Calculations on H-decorated O vacancy near the interface of amorphous SiO<sub>2</sub> on amorphous InGaZnO<sub>4</sub> (interface model 2) (3.2 Å into the amorphous InGaZnO4 from interface 1) with HISS (remark: one site in one model; one charge is only metastable; the passivant doesn't stay bonded at the defect; includes a wider rearrangement of the stack; an unsure charge correction; the same calculation in HSE06 missed its lab check) yield a (+3/+2) charge transition level above the a-InGaZnO<sub>4</sub> VBM of 4.61 eV.